DFT results

## Be<sub>15</sub>Sc<sub>2</sub>Ge<sub>15</sub>N<sub>32</sub> (P1)
r²SCANh results
crystal density: 4.85 g/cm^3

## LaRuGaN (P4/nmm)
GGA-PBEsol results
crystal density: 8.04 g/cm^3
energy above the convex hull of competing phases: 153 meV atom⁻¹
electronic density of states at the Fermi level N(E<sub>F</sub>): 0.54 per eV per atom

## Li<sub>4</sub>In<sub>6</sub>Se<sub>11</sub> (C2)
r²SCAN+rVV10 results
crystal density: 4.71 g/cm^3
energy above the convex hull of competing phases: 16 meV atom⁻¹
cohesive energy (E<sub>coh</sub>): 3.41 eV atom⁻¹

## CdZnSeS (P3m1)
r²SCAN results
crystal density: 4.99 g/cm^3
energy above the convex hull of competing phases: 41 meV atom⁻¹
cohesive energy (E<sub>coh</sub>): 2.84 eV atom⁻¹

## Ca<sub>6</sub>La<sub>14</sub>Sn<sub>7</sub>GeO<sub>42</sub> (R3)
HSE results
crystal density: 6.16 g/cm^3

## Co<sub>4</sub>Sc<sub>3</sub>Cr<sub>2</sub>V<sub>3</sub>O<sub>16</sub> (P2<sub>1</sub>)
r²SCAN results
crystal density: 4.81 g/cm^3
energy above the convex hull of competing phases: 39 meV atom⁻¹
cohesive energy (E<sub>coh</sub>): 5.99 eV atom⁻¹

## CaSn<sub>2</sub>P<sub>2</sub> (R-3m)
r²SCAN results
crystal density: 4.58 g/cm^3
energy above the convex hull of competing phases: -17 meV atom⁻¹
cohesive energy (E<sub>coh</sub>): 3.67 eV atom⁻¹
electronic density of states at the Fermi level N(E<sub>F</sub>): 0.07 per eV per atom

## Ca<sub>3</sub>InP<sub>3</sub> (Pnma)
r²SCAN results
crystal density: 3.22 g/cm^3
energy above the convex hull of competing phases: -15 meV atom⁻¹
cohesive energy (E<sub>coh</sub>): 3.85 eV atom⁻¹
expt.: density = 3.25 g/cm³ (orthorhombic, X-ray density)

## ZrSi<sub>2</sub>N<sub>4</sub> (P6<sub>3</sub>/mmc), treated as non-magnetic
r²SCAN results
crystal density: 4.29 g/cm^3
cohesive energy (E<sub>coh</sub>): 6.03 eV atom⁻¹

## beta-GaS (P6<sub>3</sub>/mmc)
r²SCAN+rVV10 results
crystal density: 3.93 g/cm^3
energy above the convex hull of competing phases: -91 meV atom⁻¹
cohesive energy (E<sub>coh</sub>): 3.83 eV atom⁻¹
expt.: density = 3.86 g/cm³ (298 K)

## Mn<sub>5</sub>Rh<sub>4</sub>Au<sub>4</sub>Sn (Pmmn)
r²SCAN results
crystal density: 12.12 g/cm^3
energy above the convex hull of competing phases: 35 meV atom⁻¹
cohesive energy (E<sub>coh</sub>): 4.31 eV atom⁻¹
electronic density of states at the Fermi level N(E<sub>F</sub>): 0.27 per eV per atom

## CaNiSb<sub>2</sub> (I-42d)
HSE06+D3 results
crystal density: 6.50 g/cm^3
energy above the convex hull of competing phases: 252 meV atom⁻¹

## NbRh<sub>5</sub>Se (P4/mmm)
r²SCAN results
crystal density: 10.80 g/cm^3
energy above the convex hull of competing phases: 3 meV atom⁻¹
cohesive energy (E<sub>coh</sub>): 5.62 eV atom⁻¹
electronic density of states at the Fermi level N(E<sub>F</sub>): 0.70 per eV per atom

## La10Si8O3 (P6/mmm)
r²SCAN results
crystal density: 5.65 g/cm^3
energy above the convex hull of competing phases: 8 meV atom⁻¹
cohesive energy (E<sub>coh</sub>): 5.54 eV atom⁻¹
electronic density of states at the Fermi level N(E<sub>F</sub>): 0.50 per eV per atom

## Ca<sub>2</sub>MnIr<sub>2</sub> (Immm)
r²SCAN results
crystal density: 8.36 g/cm^3
energy above the convex hull of competing phases: -11 meV atom⁻¹
cohesive energy (E<sub>coh</sub>): 4.77 eV atom⁻¹
electronic density of states at the Fermi level N(E<sub>F</sub>): 0.86 per eV per atom

## Pt<sub>7</sub>AuSb<sub>16</sub> (R-3)
r²SCAN+rVV10 results
crystal density: 10.58 g/cm^3
energy above the convex hull of competing phases: 5 meV atom⁻¹
cohesive energy (E<sub>coh</sub>): 4.27 eV atom⁻¹
electronic density of states at the Fermi level N(E<sub>F</sub>): 0.19 per eV per atom

## Na<sub>4</sub>Bi<sub>2</sub>S (I4/mmm)
r²SCAN+rVV10 results
crystal density: 4.96 g/cm^3
energy above the convex hull of competing phases: 44 meV atom⁻¹
cohesive energy (E<sub>coh</sub>): 2.54 eV atom⁻¹
electronic density of states at the Fermi level N(E<sub>F</sub>): 0.17 per eV per atom

## TbYSb<sub>2</sub> (P4/mmm)
r²SCAN+rVV10 results
crystal density: 6.88 g/cm^3
energy above the convex hull of competing phases: 0 meV atom⁻¹
electronic density of states at the Fermi level N(E<sub>F</sub>): 0.11 per eV per atom

## Ga4Se3S (P63mc)
r²SCAN+rVV10 results
crystal density: 4.78 g/cm^3
energy above the convex hull of competing phases: 8 meV atom⁻¹
cohesive energy (E<sub>coh</sub>): 3.61 eV atom⁻¹

## InAsP<sub>6</sub> (R3m)
r²SCAN+rVV10 results
crystal density: 4.06 g/cm^3
energy above the convex hull of competing phases: 67 meV atom⁻¹
cohesive energy (E<sub>coh</sub>): 3.41 eV atom⁻¹
electronic density of states at the Fermi level N(E<sub>F</sub>): 0.09 per eV per atom

## NaZr<sub>3</sub>O<sub>2</sub>N<sub>2</sub> (P6<sub>3</sub>/mmc)
r²SCAN results
crystal density: 6.09 g/cm^3
energy above the convex hull of competing phases: 49 meV atom⁻¹
cohesive energy (E<sub>coh</sub>): 6.52 eV atom⁻¹
electronic density of states at the Fermi level N(E<sub>F</sub>): 0.39 per eV per atom

## BaLa<sub>2</sub>Mn<sub>2</sub>O<sub>7</sub> (I4/mmm)
r²SCAN results
crystal density: 6.62 g/cm^3
energy above the convex hull of competing phases: 2 meV atom⁻¹
cohesive energy (E<sub>coh</sub>): 6.03 eV atom⁻¹
electronic density of states at the Fermi level N(E<sub>F</sub>): 0.08 per eV per atom

## Sc<sub>5</sub>Ti<sub>2</sub>B<sub>8</sub>C<sub>2</sub>H<sub>2</sub> (R-3m)
r²SCAN results
crystal density: 3.82 g/cm^3
energy above the convex hull of competing phases: 27 meV atom⁻¹
cohesive energy (E<sub>coh</sub>): 6.07 eV atom⁻¹
electronic density of states at the Fermi level N(E<sub>F</sub>): 0.23 per eV per atom

## Ni3Ga2Te2 (R-3m)
r²SCAN results
crystal density: 7.67 g/cm^3
energy above the convex hull of competing phases: 92 meV atom⁻¹
cohesive energy (E<sub>coh</sub>): 3.71 eV atom⁻¹
electronic density of states at the Fermi level N(E<sub>F</sub>): 0.27 per eV per atom